Simulation summary

compound  space group  system  method  remark  result  experimental value
ordered Hf0.2Zr0.8N  C2/m  C_N defect (site 2 of 3), 1/15 substitution  GGA-PBEsol  -  ΔE_sub 1.8 eV  -
HfSnO4  Pmn21  In_Sn defect, 1/4 substitution  GGA-PBEsol  doubtful: it includes the strain energy of another functional's geometry  ΔE_sub 2.4 eV  -
TeSe3  Im-3m  -  PBE+D3  -  bulk modulus B0 71 GPa  -
PtS2  P-3m1  two-dimensional (2D) nanosheet, N = 5 layers  r²SCAN  -  electron band mass 0.37 m₀  -
Sb2Se2Te  R3m  two-dimensional (2D) nanosheet, 1 layer thick  HSE  doubtful  electron affinity χ 4.1 eV  -
zinc blende TaC  -  -  LDA  doubtful: it includes the strain energy of another functional's geometry  E_f 0.0 eV atom⁻¹  TaC (NaCl type, Fm-3m): formation enthalpy = -0.742 eV/atom (298 K)
Ge3Si3C2  P3m1  Ga substituting for Si (site 2 of 3), 1 in 12  GGA-PBEsol  -  density of states within about 0.4 eV of the Fermi energy 0.207 states/eV per atom  -
InTaO4  -  (001)-cut slab, ~8 Å thick, outermost O replaced by Se  GGA-PBE  -  computed bandgap energy 0.4 eV  -